{"compound": "Ga2SnBi2", "space_group": "I4/mmm", "system": "In_Sn defect, 1-in-5 replacement", "method": "MACE-MPA-0 (machine-learned potential)", "substitutional energy [eV]": -0.34}
{"compound": "sudovikovite (PtSe2)", "system": "Ta_Pt defect, 1-in-18 replacement", "method": "SevenNet-0 (machine-learned potential)", "remark": "doubtful: it includes the strain energy of another functional's geometry", "substitutional energy [eV]": -1.27}
{"compound": "Ca2Au3Ga4Al", "space_group": "C222", "system": "Ge_Ga defect (site 2 of 3), 1-in-12 replacement", "method": "r²SCAN+SOC", "remark": "doubtful: it includes the strain energy of another functional's geometry", "substitutional energy [eV]": 0.40}
{"compound": "Sn3Si5Ge8", "space_group": "Pm", "system": "Al substituting for Si (site 3 of 5), 1 in 10", "method": "SG4", "remark": "doubtful: it includes the strain energy of another functional's geometry", "substitutional energy [eV]": 0.06}
{"compound": "D022 TaPd3", "system": "Ti_Pd defect (site 1 of 2), 1-in-27 replacement", "method": "DFT-HSE06", "substitutional energy [eV]": 0.92}
{"compound": "ilmenite-type ZnGeO3", "system": "As_Ge defect, 1-in-8 replacement", "method": "DFT-PBEsol", "substitutional energy [eV]": 2.79}
{"compound": "Zn2Ga", "space_group": "I4/mmm", "system": "Ge_Ga defect, 1-in-9 replacement", "method": "optPBE-vdW", "remark": "doubtful: it includes the strain energy of another functional's geometry", "substitutional energy [eV]": 0.49}
{"compound": "SrN6", "space_group": "Fddd", "system": "Si_N defect (3-fold site), 1-in-36 replacement", "method": "DFT-HSE06", "remark": "doubtful: the cell isn't fully relaxed", "substitutional energy [eV]": 2.86}
{"compound": "RbK2Bi", "space_group": "P-6m2", "system": "Sr substituting for K (next to 3 Bi and 6 K), 1 in 12", "method": "DFT-PBEsol", "substitutional energy [eV]": -0.29}
{"compound": "SrMg4Pd2", "space_group": "P4_2/mnm", "system": "Au_Pd defect, 1-in-8 replacement", "method": "optPBE-vdW", "substitutional energy [eV]": -0.15}
{"compound": "Sr3Pt", "space_group": "P312", "system": "La_Sr defect, 1-in-18 replacement", "method": "r²SCAN+SOC", "remark": "doubtful: it includes the strain energy of another functional's geometry", "substitutional energy [eV]": 0.00}
{"compound": "HfGa2-type TiAl2", "system": "Li_Ti defect, 1-in-8 replacement", "method": "BEEF-vdW", "substitutional energy [eV]": 1.14}
{"compound": "Sr7In3O2", "space_group": "P2/m", "system": "Bi_In defect (next to 2 In and 10 Sr), 1-in-6 replacement", "method": "DFT-PBEsol", "substitutional energy [eV]": -0.78}
{"compound": "Zr3W3Al2C4", "space_group": "P3m1", "system": "Ta substituting for Zr (site 2 of 3), 1 in 12", "method": "SevenNet-0 (machine-learned potential)", "substitutional energy [eV]": 0.10}
{"compound": "Cd2HgSe2Te", "space_group": "Cm", "system": "As_Se defect (site 3 of 4), 1-in-12 replacement", "method": "DFT-r2SCAN", "substitutional energy [eV]": 1.82}
{"compound": "Ag2Ga2SSe3", "space_group": "C2", "system": "Al_Ga defect, 1-in-8 replacement", "method": "r²SCAN+rVV10", "remark": "doubtful: it includes the strain energy of another functional's geometry", "substitutional energy [eV]": -0.87}
{"compound": "TiMn2Ge", "space_group": "Fm-3m", "system": "Mg_Ti defect, 1-in-8 replacement", "method": "GAM", "remark": "doubtful: it includes the strain energy of another functional's geometry", "substitutional energy [eV]": 0.86}
{"compound": "cubic perovskite SrSiO3", "system": "Na_Sr defect, 1-in-8 replacement", "method": "r²SCAN+D3(BJ)-ATM", "substitutional energy [eV]": 4.44}
{"compound": "Pd2AuBi", "space_group": "Fm-3m", "system": "Pb_Bi defect, 1-in-8 replacement", "method": "DFT-PBEsol", "remark": "doubtful", "substitutional energy [eV]": -0.14}
{"compound": "LiCd2AlSe4", "space_group": "I-4", "system": "Ga substituting for Al, 1 in 5", "method": "r²SCAN+rVV10", "substitutional energy [eV]": 0.84}
{"compound": "Ge7C", "space_group": "Pm", "system": "P substituting for Ge (site 3 of 7), 1 in 28", "method": "SevenNet-l3i5 (machine-learned potential)", "substitutional energy [eV]": -0.37}
{"compound": "Hf4SSe3Te4", "space_group": "Pm", "system": "Ta_Hf defect (site 3 of 4), 1-in-8 replacement", "method": "r²SCAN+D3(BJ)", "substitutional energy [eV]": 2.27}
{"compound": "MgNi2SbO6", "space_group": "R3", "system": "Cd_Ni defect (site 2 of 2), 1-in-8 replacement", "method": "BEEF-vdW", "remark": "doubtful: it includes the strain energy of another functional's geometry", "substitutional energy [eV]": -0.03}
{"compound": "MgTa2O6", "space_group": "P42/mnm", "system": "Sn substituting for Ta, 1 in 8", "method": "vdW-DF3-opt2", "remark": "doubtful: it includes the strain energy of another functional's geometry", "substitutional energy [eV]": 6.72}